Calculated properties

Q: What does r2SCAN meta-GGA give for a Zn atom (bonded to 4 O; 3.37 Å from the defect) at interstitial H (charge +1; as a hydroxyl; nearest metals In at 2.5 Å, In at 2.6 Å, In at 2.7 Å, Zn at 2.9 Å and Ga at 3.2 Å) in low-density amorphous structure of InGaZnO₄ at 4.75 grams per cubic centimetre (remark: not checked against measurements; a learned potential made the glass; without the cell's charged background, about 0.2 eV higher per unit of positive charge; with the core hole its sign may differ)?
A: The initial-state Zn 1s core-level binding energy shift relative to the Zn average in the defect-free film is 0.13 eV and the initial-state Zn 1s core-level binding energy shift relative to the same atom in the defect-free structure is 0.06 eV.